Simulation summary

Within r2SCAN, the (110) surface of Sm4MgRh [F-43m] is found to have a work function of 3.15 eV.
Within r2SCAN, the (22-43) surface of LiGa2 [P6222] is found to have a work function of 3.73 eV.
Within r2SCAN, the (110) surface of Fe2CoNi [Fm-3m] is found to have a work function of 4.76 eV.
The (111) surface of Nb12SnGe3 [Fm-3] was studied in r2SCAN, where its work function equals 3.88 eV.
Within r2SCAN, a (0 0 1) slab of sodium zinc antimonide (NaZnSb) [P4/nmm] is found to have a work function of 2.79 eV.
Within r2SCAN, intermetallic Sc3CoGa2Al9(1 1 4) [P4/mmm] (no spin) is found to have a work function of 4.38 eV.
A (1 1 3) slab of platinum zinc arsenide (Pt5ZnAs) [P4/mmm] was studied in r2SCAN, where its work function equals 5.22 eV.
A (1 0 1) slab of vanadium carbide (V2C) [Pnma] was studied in r2SCAN, where its work function equals 3.80 eV.